Simulation summary

PBE gives CsVF4 (space group P-62m) a calculated band gap of 0.00 eV.
In experiments on Si0.5Ge0.5 (alloy, amorphous), the optical gap is 1.45 eV (film, hydrogenated a-Si,Ge:H, about 50 at.% Ge, glow discharge, Tauc plot). LDA gives a (11-20) slab of SiGe (space group P3m1) (6.0 Å film, hydrogen-capped) a calculated band gap of 1.36 eV.
Measurements on bulk TiO2 (rutile, P42/mnm) find a band gap of 3.05 eV (approximate). HSE06 predicts that a (110) slab of rutile TiO2 (6.4 Å film) has a calculated band gap of 4.12 eV.
PBEsol gives Be2TeSe (space group P-4m2) a calculated band gap of 1.67 eV.